First-principles data

Compound  Space group  Case  Method  Result
Ti6Si2B  P-62m  r2SCAN structure  GGA-PBEsol  ballistic conductance per area (across the (0001) plane) 0.711 ×10¹⁵ S/m²; ballistic conductance per area (across the (10-10) plane) 0.249 ×10¹⁵ S/m²; ballistic conductance per area (across the (11-20) plane) 0.259 ×10¹⁵ S/m²; ballistic conductance per area (across the (10-11) plane) 0.625 ×10¹⁵ S/m²
B impurity at the Σ5 (310)[001] symmetric tilt grain boundary in face-centered cubic Ir  -  most stable site, one solute atom per 0.94 nm²  r²SCAN  shortest B-Ir distance from the solute 2.07 Å; Bader charge of the B solute 0.39 e; Voronoi volume of the B solute 10.5 Å³